First-principles data

formula	symmetry	system	functional	result
orthorhombic NaMg2Se2O7H	Pnma	-	hybrid DFT (HSE06)	ε_∞ 2.70; index of refraction (n) 1.64; birefringence magnitude 0.054; R (below E_g) 0.059; electronic dipole polarizability 14.3 Å³ per formula unit
monoclinic FeMgSi2O6	C2/c	-	r2SCAN+U	total magnetic moment per atom 0.0 Bohr magnetons per atom
LT-PtTiGe	-	calculated at 600 K	DFT (r2SCAN)	frequency below which phonons contribute 50% of κ_L 56 cm^-1; frequency below which phonons contribute 90% of κ_L 123 cm^-1
CaMoO3	P21/c	-	r2SCAN+U	d_NN(Mo–O) 2.00 Å; d_NN(Ca–O) 2.34 Å
orthorhombic Dy2Se3	Pnma	-	DFT (r2SCAN)	highest longitudinal-optic (LO) polar mode frequency 211 cm^-1
orthorhombic VLi3O4	Pmn21	-	DFT (r2SCAN)	ω_max 940 cm^-1; zone-center wavenumber ν_LO of the highest longitudinal mode 940 cm^-1; phonon band center 428 cm^-1; Debye temperature Θ_D based on the mean phonon frequency ⟨ω⟩ 821 K; widest gap in the phonon density of states 223 cm^-1; zero-point energy 79.6 meV per atom
CrB-type CaSi	-	-	DFT (r2SCAN)	ħΩ_p 2.7 eV; r.m.s. band velocity at the Fermi level 0.44 ×10⁶ m/s; DOS at E_F summed over both spin channels 0.35 per eV per atom; EPC constant λ 0.24; transport e-ph coupling strength (λ_tr) 0.25; phonon energy at 50% of the integrated transport EPC strength λ_tr 25 meV
rhombohedral InAsO3	R3m	positive charge carriers (holes)	r2SCAN with spin–orbit coupling	(S²σ/τ)_max at room temperature 19 ×10¹⁰ W/(m K² s); (S²σ/τ)_max at T = 600 K 35 ×10¹⁰ W/(m K² s); (S²σ/τ)_max at T = 900 K 39 ×10¹⁰ W/(m K² s)
orthorhombic MgCaBaP2	Cmc21	calculated at 600 K	r2SCAN+rVV10	lattice thermal conductivity along the a axis 1.9 W m-1 K-1; lattice thermal conductivity κ_l in the b direction 1.1 W m-1 K-1; lattice part of the thermal conductivity along c 1.4 W m-1 K-1
hexagonal GaTe	P63/mmc	at 600 K	r2SCAN+rVV10	lattice thermal conductivity along the a axis 7.8 W m-1 K-1; lattice thermal conductivity κ_l in the b direction 7.8 W m-1 K-1; lattice part of the thermal conductivity along c 0.83 W m-1 K-1
triclinic V7TiO12	P1	-	r2SCAN+U and HSE06	highest longitudinal-optic (LO) polar mode frequency 728 cm^-1
monoclinic C2H4N8O2Zn	C2/c	-	r2SCAN+rVV10	specific heat at constant volume at 298 K 0.840 J/(g K)